DFT results

ferroelectric orthorhombic hafnia, Mg_Hf–Si_Hf center, charge -2, C1 symmetry / RPBE at r²SCAN's lattice (remark: the structure may be metastable in r2SCAN) / average distance between the defect Si atom and 2 neighboring O atoms: 1.692 Å